When the C11b WSi2(110) / 7 atomic planes of Ta-terminated rock-salt TaN(111) / C11b WSi2(110) junction (listed from the bottom up, matched at 3:7:3 surface cells, strained by up to 3.4%, each crystal's close-packed rows turned from the last one's by 19° then 19°) is calculated with r2SCAN meta-GGA (remark: an idealized interface; a lower structure may exist), the interlayer separation d (lower WSi2/TaN) is 2.34 Å, the shortest Si–N interatomic distance at the lower WSi2/TaN interface is 3.62 Å, the shortest Si–Ta interatomic distance at the lower WSi2/TaN interface is 2.48 Å, the shortest W–N interatomic distance at the lower WSi2/TaN interface is 3.76 Å and the shortest W–Ta interatomic distance at the lower WSi2/TaN interface is 2.68 Å.
We ran r2SCAN meta-GGA on the Al-terminated θ-CuAl2(110) / CsCl-type IrAl(110) junction (stack order bottom → top, 5:8 coincidence-lattice match, strained by at most 0.1%, twist angle 22° between consecutive crystals' close-packed rows) (remark: an idealized interface; a lower structure may exist) and found that its interlayer spacing (between the lower CuAl2 and the upper IrAl) is 2.23 Å, its shortest Al-Al distance (between the lower CuAl2 and the upper IrAl) is 2.74 Å, its minimum Al–Ir separation between the underlying CuAl2 and the overlying IrAl is 2.48 Å, its minimum Cu–Al separation between the underlying CuAl2 and the overlying IrAl is 2.46 Å and its minimum Cu–Ir separation between the underlying CuAl2 and the overlying IrAl is 2.82 Å.
When the W-terminated WC-type WC(0001) / hcp Ru(0001) junction (stack order bottom → top, 13:16 coincidence-lattice match, strained by at most 1.5%, twist angle 14° between consecutive crystals' close-packed rows) is calculated with r2SCAN meta-GGA (remark: an idealized interface), the interlayer spacing (between the lower WC and the upper Ru) is 2.27 Å, the minimum C-Ru distance between the bottom WC layer and the top Ru layer is 3.59 Å and the minimum W-Ru distance between the bottom WC layer and the top Ru layer is 2.49 Å.
When the hcp Ru(0001) / 12 atomic planes of O-terminated rutile RuO2(100) / hcp Ru(0001) junction (ordered bottom → top, 12:5:12 lateral supercell, strained ≤3%, close-packed directions in parallel) is calculated with r2SCAN meta-GGA (remark: an idealized interface; a layer is distorted or partly rebuilt; a lower structure may exist), the spacing between the last plane of the lower Ru and the terminal RuO2 plane is 1.57 Å, the minimum Ru-O distance at the interface between the lower Ru and the RuO2 is 1.99 Å and the shortest Ru-Ru distance (between the lower Ru and the RuO2) is 2.51 Å.
When the hcp Ru(0001) / Al3-terminated C15 Al2Ca(111) junction (bottom layer first, 4 lower to 1 upper surface cells, strain at most 2.2%, close-packed rows parallel) is calculated with r2SCAN meta-GGA (remark: an idealized interface), the interlayer distance, lower Ru to upper Al2Ca is 1.98 Å, the shortest Ru–Al bond across the interface of lower Ru and upper Al2Ca is 2.55 Å and the shortest Ru–Ca bond across the interface of lower Ru and upper Al2Ca is 3.83 Å.
When the Cu(111) / Rh(111) heterojunction, both fcc (stack order bottom → top, 16:13 coincidence-lattice match, strained by at most 2.2%, twist angle 14° between consecutive crystals' close-packed rows) is calculated with r2SCAN meta-GGA (remark: an idealized interface), the d_interlayer (bottom Cu/top Rh) is 2.24 Å and the shortest Cu–Rh bond length at the Cu(bottom)/Rh(top) interface is 2.43 Å.
When the fcc Cu(111) / 4 atomic planes of fcc Ir(111) / fcc Cu(111) junction (listed from the bottom up, matched at 13:12:13 surface cells, strained by up to 2.1%, each crystal's close-packed rows turned from the last one's by 16° then 16°, the two leads aligned) is calculated with r2SCAN meta-GGA (remark: an idealized interface), the out-of-plane separation Δz between adjacent Ir and lower Cu layers is 2.15 Å and the shortest Cu–Ir distance across the interface between the lower Cu and the Ir layer is 2.56 Å.
We ran r2SCAN meta-GGA on the fcc Cu(111) / Mo-terminated A15 Mo3Si(001) junction (stack order bottom → top, 17:4 coincidence-lattice match, strained by at most 1.9%, twist angle 7° between consecutive crystals' close-packed rows) (remark: an idealized interface; a lower structure may exist) and found that its interlayer distance, lower Cu to upper Mo3Si is 0.86 Å, its shortest Cu–Si bond across the interface of lower Cu and upper Mo3Si is 2.38 Å and its shortest Cu–Mo bond across the interface of lower Cu and upper Mo3Si is 2.57 Å.
When the L12 Al3Sc(111) / 2 atomic planes of rock-salt TiN(001) / L12 Al3Sc(111) junction (listed from the bottom up, matched at 3:10:3 surface cells, strained by up to 2.3%, close-packed rows parallel, the two leads aligned) is calculated with r2SCAN meta-GGA (remark: an idealized interface), the interlayer separation d (lower Al3Sc/TiN) is 2.58 Å, the shortest Al–N interatomic distance at the lower Al3Sc/TiN interface is 2.12 Å, the shortest Al–Ti interatomic distance at the lower Al3Sc/TiN interface is 2.78 Å, the shortest Sc–N interatomic distance at the lower Al3Sc/TiN interface is 2.38 Å and the shortest Sc–Ti interatomic distance at the lower Al3Sc/TiN interface is 3.04 Å.
When the bcc Ta(110) / C54 TiSi2(001) junction (layers listed bottom to top, 10:4 surface-cell match, strain up to 0.9%, close-packed rows of each crystal rotated 4° from those of the previous one, a < b < c setting) is calculated with r2SCAN meta-GGA (remark: an idealized interface), the interlayer distance, lower Ta to upper TiSi2 is 2.24 Å, the shortest Ta–Si bond across the interface of lower Ta and upper TiSi2 is 2.62 Å and the shortest Ta–Ti bond across the interface of lower Ta and upper TiSi2 is 2.76 Å.
We ran r2SCAN meta-GGA on the Cu/TaN/Cu sandwich with fcc (111) metal and a 11-plane, Ta-terminated B1 TaN(111) interlayer (layers named in order from the bottom, domain matching 13:9:13 in surface cells, strain within 1.5%, close-packed rows offset in azimuth by 14° then 14° relative to the preceding layer, two leads crystallographically aligned) (remark: an idealized interface; a lower structure may exist) and found that its spacing between the last plane of the lower Cu and the terminal TaN plane is 2.21 Å, its minimum Cu-N distance at the interface between the lower Cu and the TaN is 3.47 Å and its minimum Cu-Ta distance at the interface between the lower Cu and the TaN is 2.47 Å.
We ran r2SCAN meta-GGA on the L12 Al3Sc(111) / 4 atomic planes of W2N (fcc metal with ordered N in half of its octahedral holes)(001) / L12 Al3Sc(111) junction (listed from the bottom up, matched at 3:5:3 surface cells, strained by up to 3.1%, close-packed rows parallel, the two leads twinned) (remark: an idealized interface) and found that its interlayer separation d (lower Al3Sc/W2N) is 2.41 Å, its shortest Al–N interatomic distance at the lower Al3Sc/W2N interface is 2.14 Å, its shortest Al–W interatomic distance at the lower Al3Sc/W2N interface is 2.66 Å, its shortest Sc–N interatomic distance at the lower Al3Sc/W2N interface is 2.32 Å and its shortest Sc–W interatomic distance at the lower Al3Sc/W2N interface is 2.90 Å.
When the bcc Mo(110)/fcc Ir(111) interface (stack order bottom → top, 14:15 coincidence-lattice match, strained by at most 1.1%, twist angle 11° between consecutive crystals' close-packed rows) is calculated with r2SCAN meta-GGA (remark: an idealized interface), the d_interlayer (bottom Mo/top Ir) is 2.29 Å and the shortest Mo–Ir bond length at the Mo(bottom)/Ir(top) interface is 2.48 Å.
We ran r2SCAN meta-GGA on the CsCl-type RuAl(110) / 4 atomic planes of bcc Mo(110) / CsCl-type RuAl(110) junction (ordered bottom → top, 2:4:2 lateral supercell, strained ≤3.5%, close-packed directions in parallel) (remark: an idealized interface) and found that its interlayer spacing (between the Mo and the upper RuAl) is 2.22 Å, its shortest Mo–Al distance across the interface between Mo and the upper RuAl is 2.78 Å and its shortest Mo–Ru distance across the interface between Mo and the upper RuAl is 2.60 Å.
We ran r2SCAN meta-GGA on the hcp Ru(0001) / Lu-terminated C15 Al2Lu(111) junction (bottom layer first, 4 lower to 1 upper surface cells, strain at most 0.4%, close-packed rows parallel) (remark: an idealized interface) and found that its interlayer distance, lower Ru to upper Al2Lu is 0.94 Å, its shortest Ru–Al bond across the interface of lower Ru and upper Al2Lu is 2.55 Å and its shortest Ru–Lu bond across the interface of lower Ru and upper Al2Lu is 2.87 Å.
When the bcc W(110) / one sheet of graphene / bcc W(110) junction (listed from the bottom up, matched at 8:11:8 surface cells, strained by up to 2%, each crystal's close-packed rows turned from the last one's by 11° then 11°, taking the sheet's zigzag rows) is calculated with r²SCAN+rVV10 (remark: an idealized interface; a layer is distorted or partly rebuilt), the interlayer spacing (between the lower W and the graphene) is 2.61 Å and the shortest W-C distance (between the lower W and the graphene) is 2.23 Å.